Computed values

When a (102)-oriented surface of tetragonal YIrSi3 (I4mm, tetragonal) is calculated with DFT (r2SCAN), the surface energy is 1.5 J/m².

We ran r2SCAN+rVV10 on a (221)-oriented surface of CsCl-type LaZn (Pm-3m, cubic) (remark: perhaps lowered by a distortion) and found that its surface energy is 1.1 J/m².

When the (011) surface of RuGa15Bi8P8 (C2) is calculated with r2SCAN+rVV10, the surface energy is 0.7 J/m².

When a (110)-oriented surface of monoclinic Sb4As3Te (Pm, monoclinic) is calculated with r2SCAN+rVV10, the surface energy is 0.4 J/m².

We ran r2SCAN+U+rVV10 on a (120)-oriented surface of orthorhombic NdFeO3 (Pnma, orthorhombic) and found that its surface energy is 1.7 J/m².

When the (112) surface of La2Ni4SnSb3 (P-4m2) (no spin) is calculated with DFT (r2SCAN), the surface energy is 0.9 J/m².

When the (11-20) surface of Mg3RuO6 (R-3) is calculated with DFT (r2SCAN), the surface energy is 1.1 J/m².

We ran DFT (r2SCAN) on a (10-13)-oriented surface of hexagonal YZnAl (P63/mmc, hexagonal) and found that its surface energy is 1.3 J/m².

When a (100)-oriented surface of cubic SmRh3C (Pm-3m, cubic) is calculated with DFT (r2SCAN), the surface energy is 1.8 J/m².

When a (311)-oriented surface of CdFe2O4 spinel ferrite is calculated with r2SCAN+U+rVV10, the surface energy is 1.4 J/m².

We ran DFT (r2SCAN) on the (010) surface of CuZnGaSe3 (Cm) and found that its surface energy is 0.4 J/m².

We ran DFT (r2SCAN) on a (310)-oriented surface of tetragonal Sc3Si (P42/n, tetragonal) and found that its surface energy is 1.4 J/m².